First-principles data

| Crystal | System | Method | Remark | Thermochemical threshold energy at 0 K [eV] |
|---|---|---|---|---|
| PF3⁻ formation from IrH(PF3)3 by gas-phase DEA with loss of neutral IrH(PF3)2 | - | ωB97M-V//ωB97X-D3(BJ) | not checked against measurements | 2.52 |
| gas-phase dissociative electron attachment e⁻ + MeCpH → C6H7⁻ (SMILES [CH2]C1=CC=CC1) + H | parent molecule: 1-methylcyclopentadiene | B2GP-PLYP-D3(BJ)//ωB97X-D3(BJ) | not checked against measurements | 2.87 |